- orthorhombic NiGe, +2% uniaxial strain parallel to [010]: DFT-PBE density of states within about 0.2 eV of the Fermi energy 0.305 states/eV per atom, strain energy 1.843 meV atom⁻¹, σ (uniaxial, tension positive) 1.981 GPa
- TaCrN2 (Imm2, orthorhombic): optB88-vdW average volume per atom 10 Å³/atom
- 3C-AlN: HSE03 calculated band gap 4.3 eV; vs experiment: band gap = 5.34 eV (zinc blende, indirect)
- α-quartz-type BeF2, (0001) in-plane biaxial strain of +0.75%: HSE06@PBE calculated band gap 10.6 eV